Computed values

| Compound | Space group | System | Functional | Remark | Static dielectric constant ε0 | experiment |
|---|---|---|---|---|---|---|
| O1 Te2 Y2 | P-6m2, No. 187 | - | PBE | doubtful | 18.6 | - |
| 6H-zinc sulphide | - | - | r²SCAN+D3(BJ) | - | 8.3 | ZnS (sphalerite, F-43m): static permittivity 8.3 (at 10^12 Hz) |
| GaN | P63/mmc | - | PBEsol | - | 52.6 | GaN (hexagonal, P63mc): static permittivity 9 (298 K) |
| ordered AlP0.5As0.5 | R3m, No. 160 | +1% uniaxial strain along [0001], other dimensions held | PBEsol | - | 11.1 | - |